formula  case  theory  remark  quadrupole coupling C_Q of ¹⁷O [MHz]  field-gradient asymmetry η
a-InGaZnO4  O atom (bonded to 1 In and 2 Ga; 3.10 Å from the defect) at an O vacancy (charge +2; the missing O was bonded to 2 In, 1 Ga and 1 Zn; nearest metals In at 2.3 Å, In at 2.3 Å, Zn at 2.5 Å, Ga at 2.9 Å and Ga at 3.2 Å)  r2SCAN  such values missed their lab check; a learned potential made the glass  4.27  0.74